- ordered GeSe0.25S0.75 in P-1: r²SCAN+D4 E_exfol 26.7 meV Å⁻², exfoliation energy per unit area without the van der Waals term 12.74 meV Å⁻²
- InOsO4 in P2_1/c: r2SCAN compression modulus 213 GPa
- BaCu2GeS4 in P3_121: a calculation of effective masses (r²SCAN on HSE06's structure, without spin-orbit coupling) magnitude of the exchange splitting of the conduction band edge 0.00 eV, energy separation to the next conduction band at the CBM 0.64 eV, smallest separation ΔE_min to the next band for near-edge hole states 0.00 eV, hole effective mass in the lightest direction 0.93 m0, highest hole effective mass in any crystal direction 6.84 m0, energy separation between the VBM and the opposite-spin valence band edge 0.00 eV
- Bi2Se in P-3m1: r²SCAN+rVV10 crystallographic density D_x 8.67 g/cm³, decomposition energy ΔE_d (compound minus competing phases) 6 meV/atom, cohesive energy 2.84 eV per atom, total DOS at the Fermi energy 0.05 per eV per atom
- AgCuHgGeTe4 in I-4, (102) surface: r2SCAN surface energy 0.30 J m-2
- Bi2O2(SO4) in C2/c, (001) surface: r2SCAN surface energy 0.44 J m-2
- CuZnPdO4 in Imma: r2SCAN E_f -0.84 eV per atom
- PbY2I2 in R-3m: r²SCAN+rVV10 rigidity modulus 15 GPa, Young's modulus 37 GPa
- Rh3Zn2Ga in Cmmm: r2SCAN net magnetization 0.00 Bohr magnetons per atom
- CdBe4Te5 in I-4m2: HSE06 computed bandgap 2.50 eV
- ThPb3 in Pm-3m: r2SCAN E_f -0.32 eV per atom
- NbSi15B8P8 in C2, (201) surface: r2SCAN (remark: may be polar) surface energy 1.70 J m-2
- TaZn2Al in P4/mmm: r2SCAN net magnetization 0.00 Bohr magnetons per atom
- La3Re2O10 in C2/m, temperature: 300: Boltzmann equation in PET-OMat, on a structure that the potential relaxed and DFT didn't (remark: without scattering by spins) orientationally averaged κ_ph at T = 300 K from the BTE with MLIP force constants 2.09 W/mK, lattice thermal conductivity along the most conductive direction at 300 K from the Boltzmann transport equation with a machine-learned potential 2.40 W/mK, smallest principal value of the MLIP-based BTE lattice thermal conductivity tensor at 300 K 1.66 W/mK, max/min LTC anisotropy at 300 K (MLIP-BTE) 1.45, isotropic average of κ_l at 300 K in the absence of isotopic disorder (MLFF-based Boltzmann transport calculation) 2.09 W/mK, MLIP lattice thermal conductivity in the a direction at 300 K from the phonon BTE 2.14 W/mK
- RbBa23Sr8O32 in P4/mmm: r2SCAN E_f -2.72 eV per atom
- ordered ZnTe0.75Se0.25 in P-43m: r²SCAN+rVV10 crystallographic density D_x 5.63 g/cm³, decomposition energy ΔE_d (compound minus competing phases) 18 meV/atom, cohesive energy 2.71 eV per atom